Calculated properties

| crystal | space group | system | theory | result | measured |
|---|---|---|---|---|---|
| Pd3Si4 | C2/m | +3% biaxial strain in the (100) plane | r2SCAN meta-GGA | lattice parameter along the a axis 11.59 Å; unit cell dimension b 3.781 Å; lattice parameter c 5.205 Å; ρ_calc 6.320 g/cm³; average nearest-neighbour interatomic distance 2.445 Å; minimum first-shell coordination distance d_min of Pd 2.443 Å | - |
| Sr3PbSn2O9 | P-3m1 | at 4 GPa | HSE06 hybrid DFT | lattice parameter along the a axis 5.762 Å; lattice parameter c 7.068 Å; ρ_calc 6.957 g/cm³; average nearest-neighbour interatomic distance 2.191 Å; minimum first-shell coordination distance d_min of O 2.012 Å; longest center-to-vertex distance in the O coordination polyhedron 2.086 Å | - |
| C6 Hf2 Ni21 | Fm-3m, cubic | - | DFT (PBE) | lattice parameter along the a axis 10.47 Å | - |
| F6 Mo1 Na1 | Fm-3m, cubic | - | r2SCAN meta-GGA | lattice parameter along the a axis 8.272 Å; ρ_calc 2.733 g/cm³; average nearest-neighbour interatomic distance 1.935 Å | a = 8.15 Å (cubic, NaSbF6 type, X-ray powder diffraction) |
| Mn1 Ni2 Pt1 W2 | P4mm, tetragonal | - | DFT (PBEsol) | lattice parameter along the a axis 2.651 Å; lattice parameter c 11.23 Å; ρ_calc 15.46 g/cm³; average nearest-neighbour interatomic distance 2.609 Å; minimum first-shell coordination distance d_min of Ni 2.592 Å; longest center-to-vertex distance in the Ni coordination polyhedron 2.663 Å | - |
| Cl1 I1 Sc1 | P1, triclinic | ε_biax = -0.75% in the (001) plane | r2SCAN+D3(BJ) | lattice parameter along the a axis 7.426 Å; unit cell dimension b 7.534 Å; lattice parameter c 7.841 Å; ρ_calc 3.963 g/cm³; average nearest-neighbour interatomic distance 2.683 Å; minimum first-shell coordination distance d_min of Cl 2.542 Å | - |
| Ta7In | Cmmm | - | r2SCAN meta-GGA | lattice parameter along the a axis 6.629 Å; unit cell dimension b 13.12 Å; lattice parameter c 3.397 Å; ρ_calc 15.52 g/cm³; average nearest-neighbour interatomic distance 2.851 Å; minimum first-shell coordination distance d_min of In 2.995 Å | - |
| W3S2Te4 | P3m1 | at 4.5 GPa | r2SCAN+D3(BJ) | lattice parameter along the a axis 3.342 Å; lattice parameter c 20.03 Å; ρ_calc 9.650 g/cm³; average nearest-neighbour interatomic distance 2.603 Å; mean distance between the tungsten site and the 6 closest atoms 2.603 Å | - |